{"formula": "gas-phase dissociative ionization e⁻ + IrCp(CO)(py) → IrCp(CO)⁺ + pyridine + 2 e⁻", "case": "py: pyridine", "xc": "ωB97M-V//ωB97X-D3(BJ)", "remark": "not checked against measurements", "thermodynamic threshold (T = 0 K) [eV]": 8.66}